DFT results

Crystal & Space group & Case & Theory & Result \\
\hline
As2Te3 & P-1 & Bi substituting for As, 1 in 18 & r2SCAN+D3(BJ) & cell parameter a 4.060 Å; b-axis length 4.063 Å; unit-cell parameter c 10.26 Å; average nearest-neighbor distance at the 6-coordinate dopant site 3.089 Å; change in average atomic volume 1.760 % \\
Hf-Co-Ni compound Hf$_2$CoNi & P4/mmm & - & r2SCAN & cell parameter a 4.458 Å; unit-cell parameter c 3.128 Å \\